[rev-vdW-DF2//r²SCAN+rVV10] a-Al2O3 (7.2 OH/nm²), reaction [C6H5N]H* + Mo(NMe2)4 → [C6H5N]Mo(NMe2)3* + HNMe2 (Mo(NMe2)4 = tetrakis(dimethylamido)molybdenum) at a full inhibitor layer of aniline (bound by aniline + OH* → C6H6N* + H2O; 4.5 per nm²), less one molecule per cell,, 1.11 nm² cell (remark: not checked against measurements; an unconfirmed saddle; its electronic state is in doubt; one patch of a glass that a learned potential made; the slab has a lower form): energy of the transition state with respect to the separated reactants = 1.92 eV, activation barrier from the adsorbed state = 2.53 eV
[RPBE on rescaled r²SCAN geometries] ScAl3 (Pm-3m, no. 221), bound I–vacancy pair, with the vacancy on the Al site,, I next to 4 Sc and 8 Al (remark: not checked against measurements; the small cell strains the interstitial, raising its energy): Eb of interstitial I to the vacancy (no ZPE, Eb > 0 for attraction) = 3.66 eV, trapping energy of interstitial iodine at the vacancy (positive if trapping is favourable, including r2SCAN zero-point energy) = 3.66 eV